Calculations on gaseous WF6(thf) (name: hexafluoro(tetrahydrofuran)tungsten) with ωB97X-D3(BJ) yield a distance between the central W atom and a coordinating F atom of 1.863 Å, a d(W–O) of 2.249 Å, a min ∠F-W-F of 76 degrees, a θ_max(F–W–F) of 149 degrees, a minimum F-W-O angle of 74 degrees and a widest F–W–O angle of 142 degrees.
With ωB97X-D3(BJ), we obtain for the reactant complex of the gas-phase ligand exchange WOF4 + Al(N(CH3)2)3 → WO(N(CH3)2)F3 + Al(N(CH3)2)2F (singlet) a d(W–F) for the bond broken by the reaction of 1.85 Å, a Mayer bond order of the W–F bond broken in the reaction of 1.05, a d(Al–N) for the bond broken by the reaction of 1.97 Å, a Mayer bond order of the Al–N bond broken in the reaction of 0.56, a W–N distance (bond formed in the reaction) of 2.16 Å and a W-N Mayer bond order (bond formed by the reaction) of 0.73.